DFT (PBEsol) run on Ta₅MoN₆ [P3̄1m, trigonal] finished: calculated E_gap = 0.00 eV
GFN1-xTB (tight binding) run on InGaAlP₃ [P3m1, trigonal] (remark: without LO-TO splitting) finished: highest-frequency Γ mode without LO–TO splitting = 379 cm^-1